formula  case  method  remark  result
amorphous indium-gallium oxide (1:5 In:Ga)  O atom (bonded to 3 Ga at 1.87 to 2.02 Å), melt-quench model no. 7, without defects  r²SCAN with semicore states  such values missed their lab check; a learned potential made the glass  ¹⁷O quadrupolar coupling constant C_Q 6.73 MHz
a-In–Ga–Zn–O with cation ratio In:Ga:Zn = 2:1:3  metal atom (of those within 4 Å) whose 1s level changes most at an O vacancy (charge +2)  DFT-r2SCAN  such values missed their lab check, which had only other elements; a learned potential made the glass; some sites include a lasting rearrangement of the glass  mean absolute nuclear quadrupole coupling constant C_Q of indium-115 across 13 sites where that atom is indium 312 MHz; ¹¹⁵In nuclear quadrupole coupling constant C_Q (absolute value, minimum over 13 indium sites) 120 MHz; largest ¹¹⁵In NMR quadrupolar coupling magnitude C_Q among 13 sites where the atom in question is indium 638 MHz; 1σ dispersion in the magnitude of C_Q (e²qQ/h) for ¹¹⁵In over 13 indium sites 138 MHz; 3-site mean of the magnitude of C_Q = eQV_zz/h for In-115 bound to 4 O 336 MHz; 8-site mean of the magnitude of C_Q = eQV_zz/h for In-115 bound to 5 O 286 MHz
oxidative addition reaction RhH(CO)₃ + PH₃ → RhH₂(PH₂)(CO)₃ in the gas phase  -  ωB97M-V//ωB97X-D3(BJ)  this method missed its lab check on transition metals' reaction enthalpies  molar reaction enthalpy Δ_rH at T = 298 K -18.9 kJ/mol; reaction free energy ΔG at 100 °C and 1 bar 36.4 kJ/mol; reaction free energy ΔG at 200 °C and 1 bar 51.5 kJ/mol; reaction free energy ΔG at 300 °C and 1 bar 66.4 kJ/mol; reaction free energy ΔG at 400 °C and 1 bar 81.2 kJ/mol
the reaction AlI4* → AlI3* + I* on Al/Cu-terminated θ-CuAl2(101)  -  rev-vdW-DF2  -  r(Al···I) of the scissile bond in the transition structure 2.74 Å; magnitude of the imaginary frequency at the transition state in the rigid-slab approximation 56 cm⁻¹; Bader charge on the adsorbate in the transition state (net) -0.65 e; E_ZPE(TS) − E_ZPE(IS) -0.01 eV
InGaZnO₄ (amorphous, low density, 5.53 g/cm³)  Ga atom (bonded to 4 O; 2.26 Å from the defect) at interstitial H (charge +1; as a hydroxyl; nearest metals Ga at 2.3 Å, Zn at 2.3 Å, Zn at 2.7 Å, Ga at 2.8 Å and In at 3.0 Å)  HSE06 on r²SCAN geometries  such values missed their lab check; a learned potential made the glass  C_Q (e²qQ/h) of ⁷¹Ga 22.0 MHz
pristine (110) surface of rutile SnO₂  ordered monolayer of the carboxylic acid C12H22O2 (R-COOH → RCOO* + H*, R = undec-10-enyl, H* on a surface anion), areal density 3.11 nm⁻², 2-molecule supercell  rev-vdW-DF2  this kind of calculation missed its lab check; sensitive to the slab's thickness  film thickness from the topmost atom of the uncoated substrate to the topmost atom of the monolayer, ignoring hydrogen 9.8 Å
reaction Si3H8* → SiH3SiH2* + SiH3* on Si-terminated CoSi2(111) precovered with 0.7 iPr-dad per nm²  1.49 nm² cell, iPr-dad: 1,4-diisopropyl-1,4-diazabutadiene  harmonic transition-state theory on r²SCAN+rVV10//rev-vdW-DF2  the same calculation in rev-vdW-DF2 missed its lab check on clean surfaces' barriers  log10 k_fwd (s⁻¹) at 200 °C 3.7; log10 k_fwd (s⁻¹) at 300 °C 5.1; log10 k_fwd (s⁻¹) at 400 °C 6.1; base-10 logarithm of the per-site reverse rate constant in s⁻¹ at 300 °C and unit coverages -10.6; log10 of the reactive uptake coefficient at 300 °C, excluding site blocking by the layer -6.2
substitutional H replacing one Ti atom at a depth of 2.2 Å beneath the TiN(100) surface  H relaxed to one side of the vacancy, including the energy of vacancy formation  RPBE on rescaled rev-vdW-DF2 geometries  the same calculation in rev-vdW-DF2 missed its lab check on pure metals; reference state: run without spin, though it may be magnetic  energy of segregation from the corresponding site 4.2 Å deep to this site (negative if favorable) -0.57 eV